We ran r2SCAN+rVV10 with HSE06 band edges on a Pt(110) contact on Rb2PtCl6(110) (remark: this method failed a lab check: a barrier's change between two metals on one substrate) and found that its Φ$_{Bn}$ is 0.401 eV and its Φ$_{Bp}$ is 2.61 eV.
When Fm-3m Ag(111) on P42/nmc HfO2(001) is calculated with r2SCAN+rVV10 with HSE06 band edges (remark: this method failed a lab check: a barrier's change between two metals on one substrate), the Φ$_{Bn}$ is 1.64 eV and the Φ$_{Bp}$ is 4.67 eV.
When P-6m2 LiPd(10-10) on Fm-3m MgO(100) is calculated with r2SCAN+rVV10 with HSE06 band edges (remark: this method failed a lab check: a barrier's change between two metals on one substrate), the Φ$_{Bn}$ is 3.30 eV and the Φ$_{Bp}$ is 3.40 eV.
When Pm-3m TmAu(100) on P42/mnm SnO2(100), fit 3 is calculated with r2SCAN+rVV10 with HSE06 band edges (remark: this method failed a lab check: a barrier's change between two metals on one substrate; 4f levels left out), the Φ$_{Bn}$ is -0.872 eV and the Φ$_{Bp}$ is 3.72 eV.